crystal; space group; theory; B_0 [GPa]
trigonal Mg2HgCdSe4; No. 156; PBEsol; 49
tetragonal AgHg2GaS4; No. 121; PBEsol; 66